DFT results

r2SCAN + spin-orbit coupling predicts that n-type carriers in triclinic ReTe2 in P-1 (remark: The undoped crystal's own electrons and holes change the coefficient by 10 μV/K or more up to 10¹⁹ per cm³ at 600 K and up to 10²⁰ at 900 K, and the second set's often at heavier doping and lower temperature too. Those values, of which some even have their sign reversed, hang on the gap, and on giving electrons and holes the same relaxation time. r2SCAN usually makes a gap too narrow. HSE06 gives these bands a gap of 0.81 eV) has a thermopower at 600 K for a doping level of 1e+18 cm⁻³ of -11 μV K⁻¹, a thermopower at 600 K for a doping level of 1e+19 cm⁻³ of -425 μV K⁻¹, a thermopower at 600 K for a doping level of 1e+20 cm⁻³ of -286 μV K⁻¹ and a thermopower at 600 K for a doping level of 1e+21 cm⁻³ of -108 μV K⁻¹.
r2SCAN + spin-orbit coupling gives n-type carriers in monoclinic C6H2KN3O7 in P21/m (remark: The electrons are so heavy that they may hop rather than move in bands, which the calculation assumes) a thermopower at 600 K for a doping level of 1e+18 cm⁻³ of -788 μV K⁻¹, a thermopower at 600 K for a doping level of 1e+19 cm⁻³ of -590 μV K⁻¹, a thermopower at 600 K for a doping level of 1e+20 cm⁻³ of -391 μV K⁻¹ and a thermopower at 600 K for a doping level of 1e+21 cm⁻³ of -190 μV K⁻¹.
HSE06 + spin-orbit coupling gives positive charge carriers (holes) in monoclinic Al2Ge2O7 in P21/c a thermopower at 600 K for a doping level of 1e+18 cm⁻³ of 821 μV K⁻¹, a thermopower at 600 K for a doping level of 1e+19 cm⁻³ of 623 μV K⁻¹, a thermopower at 600 K for a doping level of 1e+20 cm⁻³ of 425 μV K⁻¹ and a thermopower at 600 K for a doping level of 1e+21 cm⁻³ of 229 μV K⁻¹.
HSE06 + spin-orbit coupling predicts that n-type carriers in hexagonal La3(TeO6)(BO3) in P63 has a thermopower at 600 K for a doping level of 1e+18 cm⁻³ of -587 μV K⁻¹, a thermopower at 600 K for a doping level of 1e+19 cm⁻³ of -390 μV K⁻¹, a thermopower at 600 K for a doping level of 1e+20 cm⁻³ of -202 μV K⁻¹ and a thermopower at 600 K for a doping level of 1e+21 cm⁻³ of -57 μV K⁻¹.
HSE06 + spin-orbit coupling gives n-type carriers in beta-CdC2O4 a thermopower at 600 K for a doping level of 1e+18 cm⁻³ of -816 μV K⁻¹, a thermopower at 600 K for a doping level of 1e+19 cm⁻³ of -617 μV K⁻¹, a thermopower at 600 K for a doping level of 1e+20 cm⁻³ of -419 μV K⁻¹ and a thermopower at 600 K for a doping level of 1e+21 cm⁻³ of -224 μV K⁻¹.
r2SCAN + spin-orbit coupling predicts that positive charge carriers (holes) in monoclinic LaPdScTe3 in P21/m (remark: The undoped crystal's own electrons and holes change the coefficient by 10 μV/K or more up to 10²⁰ per cm³ at 300 K, up to 10²⁰ at 600 K and up to 10²⁰ at 900 K, and the second set's often at heavier doping and lower temperature too. Those values, of which some even have their sign reversed, hang on the overlap, and on giving electrons and holes the same relaxation time. r2SCAN can close a real gap. HSE06 gives these bands no gap) has a thermopower at 600 K for a doping level of 1e+18 cm⁻³ of -10 μV K⁻¹, a thermopower at 600 K for a doping level of 1e+19 cm⁻³ of -8 μV K⁻¹, a thermopower at 600 K for a doping level of 1e+20 cm⁻³ of 17 μV K⁻¹ and a thermopower at 600 K for a doping level of 1e+21 cm⁻³ of 17 μV K⁻¹.
HSE06 + spin-orbit coupling predicts that positive charge carriers (holes) in tetragonal MgGaAlTe4 in I-4 has a thermopower at 600 K for a doping level of 1e+18 cm⁻³ of 620 μV K⁻¹, a thermopower at 600 K for a doping level of 1e+19 cm⁻³ of 423 μV K⁻¹, a thermopower at 600 K for a doping level of 1e+20 cm⁻³ of 235 μV K⁻¹ and a thermopower at 600 K for a doping level of 1e+21 cm⁻³ of 86 μV K⁻¹.
HSE06 + spin-orbit coupling gives n-type carriers in tetragonal Ag3SbSe4 in I-42m a thermopower at 600 K for a doping level of 1e+18 cm⁻³ of -274 μV K⁻¹, a thermopower at 600 K for a doping level of 1e+19 cm⁻³ of -124 μV K⁻¹ and a thermopower at 600 K for a doping level of 1e+20 cm⁻³ of -79 μV K⁻¹.
HSE06 + spin-orbit coupling gives n-type carriers in triclinic Ba3Al4O9 in P-1 a thermopower at 600 K for a doping level of 1e+18 cm⁻³ of -479 μV K⁻¹, a thermopower at 600 K for a doping level of 1e+19 cm⁻³ of -284 μV K⁻¹ and a thermopower at 600 K for a doping level of 1e+20 cm⁻³ of -113 μV K⁻¹.
HSE06 + spin-orbit coupling predicts that n-type carriers in orthorhombic ScGeSe3 in Cmc21 has a thermopower at 600 K for a doping level of 1e+18 cm⁻³ of 4 μV K⁻¹, a thermopower at 600 K for a doping level of 1e+19 cm⁻³ of 4 μV K⁻¹, a thermopower at 600 K for a doping level of 1e+20 cm⁻³ of 4 μV K⁻¹ and a thermopower at 600 K for a doping level of 1e+21 cm⁻³ of 2 μV K⁻¹.
HSE06 + spin-orbit coupling predicts that n-type carriers in zincblende InAs in F-43m has a thermopower at 600 K for a doping level of 1e+18 cm⁻³ of -158 μV K⁻¹ and a thermopower at 600 K for a doping level of 1e+19 cm⁻³ of -63 μV K⁻¹.
r2SCAN + spin-orbit coupling predicts that electrons in ZrTi2Ni2Pd2As4 in Pm (remark: The undoped crystal's own electrons and holes change the coefficient by 10 μV/K or more up to 10²¹ per cm³ at 300 K, up to 10²¹ at 600 K and up to 10²¹ at 900 K, and the second set's often at heavier doping and lower temperature too. Those values, of which some even have their sign reversed, hang on the overlap, and on giving electrons and holes the same relaxation time. r2SCAN can close a real gap. HSE06 gives these bands no gap) has a thermopower at 600 K for a doping level of 1e+18 cm⁻³ of 1 μV K⁻¹, a thermopower at 600 K for a doping level of 1e+19 cm⁻³ of 0 μV K⁻¹, a thermopower at 600 K for a doping level of 1e+20 cm⁻³ of -7 μV K⁻¹ and a thermopower at 600 K for a doping level of 1e+21 cm⁻³ of -56 μV K⁻¹.
r2SCAN + spin-orbit coupling gives holes in HfNb3O6 in R-3 (remark: The undoped crystal's own electrons and holes change the coefficient by 10 μV/K or more up to 10¹⁸ per cm³ at 900 K, and the second set's often at heavier doping and lower temperature too. Those values hang on the gap, and on giving electrons and holes the same relaxation time. r2SCAN usually makes a gap too narrow. HSE06 gives these bands a gap of 2.00 eV) a thermopower at 600 K for a doping level of 1e+18 cm⁻³ of 708 μV K⁻¹, a thermopower at 600 K for a doping level of 1e+19 cm⁻³ of 509 μV K⁻¹, a thermopower at 600 K for a doping level of 1e+20 cm⁻³ of 312 μV K⁻¹ and a thermopower at 600 K for a doping level of 1e+21 cm⁻³ of 122 μV K⁻¹.
HSE06 + spin-orbit coupling predicts that electrons in VFeRuAl in F-43m has a thermopower at 600 K for a doping level of 1e+18 cm⁻³ of -553 μV K⁻¹, a thermopower at 600 K for a doping level of 1e+19 cm⁻³ of -360 μV K⁻¹, a thermopower at 600 K for a doping level of 1e+20 cm⁻³ of -177 μV K⁻¹ and a thermopower at 600 K for a doping level of 1e+21 cm⁻³ of -57 μV K⁻¹.
r2SCAN + spin-orbit coupling gives positive charge carriers (holes) in monoclinic RbV3O8 in P21/m (remark: The holes are so heavy that they may hop rather than move in bands, which the calculation assumes) a thermopower at 600 K for a doping level of 1e+18 cm⁻³ of 809 μV K⁻¹, a thermopower at 600 K for a doping level of 1e+19 cm⁻³ of 611 μV K⁻¹, a thermopower at 600 K for a doping level of 1e+20 cm⁻³ of 412 μV K⁻¹ and a thermopower at 600 K for a doping level of 1e+21 cm⁻³ of 213 μV K⁻¹.
r2SCAN + spin-orbit coupling gives positive charge carriers (holes) in orthorhombic Ba3Ga2N4 in Pnna a thermopower at 600 K for a doping level of 1e+18 cm⁻³ of 760 μV K⁻¹, a thermopower at 600 K for a doping level of 1e+19 cm⁻³ of 561 μV K⁻¹, a thermopower at 600 K for a doping level of 1e+20 cm⁻³ of 364 μV K⁻¹ and a thermopower at 600 K for a doping level of 1e+21 cm⁻³ of 172 μV K⁻¹.
HSE06 + spin-orbit coupling predicts that holes in Sr3Al2Sn2 in Immm has a thermopower at 600 K for a doping level of 1e+18 cm⁻³ of -4 μV K⁻¹, a thermopower at 600 K for a doping level of 1e+19 cm⁻³ of -4 μV K⁻¹, a thermopower at 600 K for a doping level of 1e+20 cm⁻³ of -5 μV K⁻¹ and a thermopower at 600 K for a doping level of 1e+21 cm⁻³ of -9 μV K⁻¹.
HSE06 + spin-orbit coupling predicts that positive charge carriers (holes) in rhombohedral ordered Na0.5Li2.5Sn2 in R3m has a thermopower at 600 K for a doping level of 1e+18 cm⁻³ of -16 μV K⁻¹, a thermopower at 600 K for a doping level of 1e+19 cm⁻³ of -16 μV K⁻¹, a thermopower at 600 K for a doping level of 1e+20 cm⁻³ of -16 μV K⁻¹ and a thermopower at 600 K for a doping level of 1e+21 cm⁻³ of -13 μV K⁻¹.
HSE06 + spin-orbit coupling predicts that n-type carriers in rhombohedral ZnPtO3 in R-3 has a thermopower at 600 K for a doping level of 1e+18 cm⁻³ of -744 μV K⁻¹, a thermopower at 600 K for a doping level of 1e+19 cm⁻³ of -545 μV K⁻¹, a thermopower at 600 K for a doping level of 1e+20 cm⁻³ of -348 μV K⁻¹ and a thermopower at 600 K for a doping level of 1e+21 cm⁻³ of -156 μV K⁻¹.
r2SCAN + spin-orbit coupling gives n-type carriers in tetragonal TaAs in I41md (remark: The undoped crystal's own electrons and holes change the coefficient by 10 μV/K or more up to 10²⁰ per cm³ at 300 K, up to 10²⁰ at 600 K and up to 10²¹ at 900 K, and the second set's often at heavier doping and lower temperature too. Those values, of which some even have their sign reversed, hang on the overlap, and on giving electrons and holes the same relaxation time. r2SCAN can close a real gap. HSE06 gives these bands no gap) a thermopower at 600 K for a doping level of 1e+18 cm⁻³ of -17 μV K⁻¹, a thermopower at 600 K for a doping level of 1e+19 cm⁻³ of -22 μV K⁻¹, a thermopower at 600 K for a doping level of 1e+20 cm⁻³ of -67 μV K⁻¹ and a thermopower at 600 K for a doping level of 1e+21 cm⁻³ of -107 μV K⁻¹.
HSE06 + spin-orbit coupling gives positive charge carriers (holes) in orthorhombic SrGa2Se4 in Cccm a thermopower at 600 K for a doping level of 1e+18 cm⁻³ of 681 μV K⁻¹, a thermopower at 600 K for a doping level of 1e+19 cm⁻³ of 483 μV K⁻¹, a thermopower at 600 K for a doping level of 1e+20 cm⁻³ of 287 μV K⁻¹ and a thermopower at 600 K for a doping level of 1e+21 cm⁻³ of 105 μV K⁻¹.
HSE06 + spin-orbit coupling gives n-type carriers in orthorhombic Sc2TeS2 in Immm a thermopower at 600 K for a doping level of 1e+18 cm⁻³ of -592 μV K⁻¹, a thermopower at 600 K for a doping level of 1e+19 cm⁻³ of -395 μV K⁻¹, a thermopower at 600 K for a doping level of 1e+20 cm⁻³ of -211 μV K⁻¹ and a thermopower at 600 K for a doping level of 1e+21 cm⁻³ of -86 μV K⁻¹.
r2SCAN + spin-orbit coupling predicts that n-type carriers in tetragonal NbO2 in I41/a (remark: The undoped crystal's own electrons and holes change the coefficient by 10 μV/K or more up to 10¹⁹ per cm³ at 600 K and up to 10²⁰ at 900 K, and the second set's often at heavier doping and lower temperature too. Those values hang on the gap, and on giving electrons and holes the same relaxation time. r2SCAN usually makes a gap too narrow. HSE06 gives these bands a gap of 1.27 eV) has a thermopower at 600 K for a doping level of 1e+18 cm⁻³ of -394 μV K⁻¹, a thermopower at 600 K for a doping level of 1e+19 cm⁻³ of -434 μV K⁻¹, a thermopower at 600 K for a doping level of 1e+20 cm⁻³ of -270 μV K⁻¹ and a thermopower at 600 K for a doping level of 1e+21 cm⁻³ of -112 μV K⁻¹.
HSE06 + spin-orbit coupling gives positive charge carriers (holes) in orthorhombic PtSnSe in Pca21 a thermopower at 600 K for a doping level of 1e+18 cm⁻³ of 638 μV K⁻¹, a thermopower at 600 K for a doping level of 1e+19 cm⁻³ of 457 μV K⁻¹, a thermopower at 600 K for a doping level of 1e+20 cm⁻³ of 266 μV K⁻¹ and a thermopower at 600 K for a doping level of 1e+21 cm⁻³ of 99 μV K⁻¹.